First-principles data

Calculations on cubic potassium hexabromotellurate(IV) with diffusion Monte Carlo on cohesion (with LDA's fixed nodes) yield a cohesive energy by diffusion Monte Carlo of 2.49 eV per atom.
With r2SCAN, we obtain for Ca2Ta2O7 (Fd-3m) a density of 6.48 g/cm³, an energy above competing phases of 15 meV/atom and a cohesive energy of 6.95 eV/atom.